| crystal | space group | theory | result | lab value |
|---|---|---|---|---|
| fluorite-type CoSi2 | Fm-3m | MACE-MPA-0 (machine-learned potential) | formation energy -0.49 eV per atom | formation enthalpy -23.6 kcal/mol (CaF2 type, 298 K) |
| rhombohedral Cd$_2$Hg$_5$S$_7$ | #160 | PET-MAD-S 1.6 (machine-learned potential) | bulk modulus 56 GPa | - |